formula, space group, case, functional, surface energy [J m⁻²]
cubic Rh₄H₃ (111), #221, another cut of the same face, r2SCAN+rVV10, 1.8